Computed values

r2SCAN+rVV10 predicts that the etch step (*Si)GeF3 + H2O(g) → *SiH + GeF3(OH)(g) (H2O breaking the last Ge-Si back bond) on Si(111), with one H on each top Si atom (1.15 nm² cell) (remark: this method missed its lab check on barriers) has a ΔE‡ relative to the adsorbed reactants of 2.22 eV, an E(TS) − E(separated reactants) of 1.86 eV, a transition-state energy relative to the adsorbed products of 1.61 eV and a maximum energy increase from any state to any later state along the reaction path, counting desorption of 2.22 eV.
LDA gives Lu-substituted wurtzite AlN (33.3% cation-site substitution) (single-domain (0001) epitaxial film, 0% biaxial strain, alloy modeled by one Al32Lu16N48 SQS) (remark: not checked against measurements) a C11 of 283 GPa, a C12 of 145 GPa, a C13 of 134 GPa, a C33 of 217 GPa and a C44 of 88 GPa.